Simulation summary

PET-MAD, by classical dynamics run on Cs2Cu7Se6 [R32], element: Cu, temperature: 600, vacancies: 0 finished: activation energy of copper self-diffusion in the pristine crystal from universal-potential molecular dynamics = 0.49 eV
PET-MAD, by classical dynamics run on TlY2CuSe4 [R3m], element: Cu, temperature: 600, vacancies: 0 finished: activation energy of copper self-diffusion in the pristine crystal from universal-potential molecular dynamics = 0.34 eV
PET-MAD, by classical dynamics run on KCuSc2S4 [R3m], element: Cu, temperature: 600, vacancies: 0 finished: activation energy of copper self-diffusion in the pristine crystal from universal-potential molecular dynamics = 0.24 eV
PET-MAD, by classical dynamics run on Cu6Ga4S9 [Cm], element: Cu, temperature: 600, vacancies: 0 finished: activation energy of copper self-diffusion in the pristine crystal from universal-potential molecular dynamics = 0.32 eV